{"formula": "Cd₁₂S₉TeSe₂", "sg": "P31m", "xc": "LAK", "calculated bandgap [eV]": 1.2}
{"formula": "Sn2SiGeS8", "case": "sheet", "xc": "GLLB-SC", "calculated bandgap [eV]": 1.5}
{"formula": "Cr₂CN(0001) surface", "sg": "P3̄m1", "case": "8.1 Å thick", "xc": "DFT (PBE)", "calculated bandgap [eV]": 0.0}
{"formula": "Cu2AlN2I", "sg": "I-4m2", "case": "(100) surface, 5.7 Å film", "xc": "DFT (PBE)", "calculated bandgap [eV]": 0.0}